Simulation summary

With r2SCAN meta-GGA, we obtain for Y$_{6}$PtO$_{12}$ (R-3, no. 148) a plasma energy ħω_p of 0.38 eV, an rms band velocity at the Fermi level of 0.72 ×10⁵ m/s, a resistivity–mean free path product (ρλ) of 263 ×10⁻¹⁶ Ω m², a lowest free-carrier plasma energy of 0.36 eV, a ħω_p (max) of 0.43 eV and a resistivity scaling figure of merit ρλ for the best axis of 232 ×10⁻¹⁶ Ω m². With r2SCAN+rVV10, we obtain for C$_{2}$H$_{10}$MgN$_{8}$O$_{4}$ (P2$_{1}$/c, no. 14) an elastic constant C$_{44}$ of 9.7 GPa, an elastic constant C$_{55}$ of 6.7 GPa, an elastic constant C$_{66}$ of 31.7 GPa, an elastic constant C$_{15}$ of 8.6 GPa, an elastic constant C$_{25}$ of 14.2 GPa and an elastic constant C$_{35}$ of 4.3 GPa. Calculations on CsNa$_{3}$Hg$_{4}$F$_{12}$ (Im-3, no. 204) with HSE06 hybrid DFT yield a calculated band gap E$_{g}$ of 2.93 eV. With r2SCAN meta-GGA, we obtain for La2Rh2In (P4/mbm) a reflectance at 450 nm of 52 %, a reflectance at 550 nm of 55 %, a reflectance at 633 nm of 57 % and a reflectance at 650 nm of 58 %. With HSE06 hybrid DFT, we obtain for Sr2CdUO6 (P21/c) a calculated band gap E$_{g}$ of 3.77 eV. With r2SCAN meta-GGA, we obtain for WPt (Pmma, no. 51) an unscreened Drude ħω_p of 5.22 eV, a minimum unscreened plasma energy over polarizations of 3.18 eV, a lowest plasmon excitation energy of 14.56 eV, a solar absorptance of an opaque sample of 42 %, a visible transmittance T$_{vis}$ at a film thickness of 10 nm of 20 % and a bandwidth of hyperbolic dispersion of 0.00 eV. With r2SCAN meta-GGA, we obtain for CeCm$_{4}$N$_{5}$ (R-3m, no. 166) a net magnetisation of 27.48 μB per formula unit, a magnetization of 2.00 T and a spin polarisation P(E$_{F}$) of -53 %. Calculations on Cr3Sb(PO4)4 (Pm) with r2SCAN+U shifted to the HSE06 gap yield a refractive index n$_{b}$ at 589 nm of 1.96, a n(589 nm) at 30° from c of 1.96 and a refractive index for 589 nm light polarised at an angle of 30° to the a-axis of 1.98. With r2SCAN meta-GGA, we obtain for ThP$_{4}$O$_{12}$ (P-1, no. 2) an avg. Bader charge (Th) of 3.06 e, an avg. Bader charge (P) of 3.90 e and an avg. Bader charge (O) of -1.55 e. With r2SCAN meta-GGA, we obtain for Sn$_{2}$TaNbSe$_{4}$ (P-6m2, no. 187) an electric field gradient V$_{zz}$ at Sn of 14.1 ×10²¹ V/m², an EFG asymmetry (Sn) of 0.00, an electric field gradient V$_{zz}$ at Ta of -11.3 ×10²¹ V/m², an EFG asymmetry (Ta) of 0.00, a Ta NQCC (absolute value) of 863 MHz and a max. NQR freq. (Ta) of 185 MHz. With r2SCAN meta-GGA, we obtain for W$_{2}$Co$_{21}$B$_{6}$ (Fm-3m, no. 225) a magnetization of 1.02 T and a spin polarisation P(E$_{F}$) of -43 %. Calculations on ZnNpO$_{4}$ (Cmmm, no. 65) with r2SCAN+U yield an occupation n_2p per O atom of 4.6 and an occupied O 2p band centre relative to the VBM of -2.55 eV. With r2SCAN meta-GGA, we obtain for Ti$_{2}$CuZn (P4/mmm, no. 123) a Ti 3d partial density of states at the Fermi level per eV per Ti atom of 1.02, a Cu 3d partial density of states at the Fermi level per eV per Cu atom of 0.18 and a Zn 3d partial density of states at the Fermi level per eV per Zn atom of 0.011. Calculations on Cs2HAsO4·2H2O (P21/c) with r2SCAN meta-GGA yield an effective hole mass 6° away from the [101] direction of 22 m0. Calculations on Ir$_{3}$Ga$_{4}$ (R-3m, no. 166) with r2SCAN meta-GGA yield an ε$_{2}$^inter(3 eV) of 9.4 and an ε$_{2}$^inter(5 eV) of 8.5. With r2SCAN meta-GGA, we obtain for VCr$_{2}$Ge (Ama2, no. 40) a magnetization M of 0.08 μ_B/atom.